DFT results

With r²SCAN, we obtain for Pd5Si (C2/m, No. 12) (remark: metallic, and in good metals electrons carry most of the heat) a K/μ of 3.78, a longitudinal elastic wave velocity (vl) of 4.73 km s⁻¹, a speed of sound (transverse waves) of 2.09 km s⁻¹, an average sound velocity of 2.36 km s⁻¹, a θD of 288 K and a minimum lattice thermal conductivity κ_min of 0.83 W/m-K.

Calculations on Sc5Co4Rh (P4/mmm) with r²SCAN yield an absorptive part of the interband relative permittivity at 0.5 eV of 46, an absorptive part of the interband relative permittivity at 0.75 eV of 36, an absorptive part of the interband relative permittivity at 1 eV of 38, an absorptive part of the interband relative permittivity at 1.25 eV of 28, an absorptive part of the interband relative permittivity at 1.5 eV of 21 and an absorptive part of the interband relative permittivity at 2 eV of 15.